| Compound | Symmetry | Theory | Remark | Result |
|---|---|---|---|---|
| HfS3 (hafnium trisulfide) | P21/m | r²SCAN+rVV10 | - | hole effective mass in the heaviest direction 4.95 m_0; energy separation between the highest and second-highest valence bands at the VBM k-point 0.22 eV; smallest vertical gap to the next band up among states near the conduction band edge 0.64 eV; smallest energy separation to the next band among states near the valence band maximum 0.01 eV; average in-plane electron effective mass 0.45 m_0 |
| CdAlSbSe | Pmn21 | r²SCAN+rVV10 | or more | hole effective mass in the heaviest direction 50 m_0 |